DFT results

Compound, Case, Method, Remark, log10 of the first-order rate constant for desorption of the gaseous product in s⁻¹ at 250 °C
amorphous SiO2 with 4.1 OH/nm², "reaction O-H* + SiH3(nBu) → O-SiH2(nBu)* + H2 (SiH3(nBu) = butylsilane), 1.45 nm² supercell, gas pressure 10 Pa", transition-state theory on HSE06-D3(BJ)//r2SCAN+rVV10, not checked against measurements; one patch of a glass that a learned potential made; the slab has a lower form, 12.2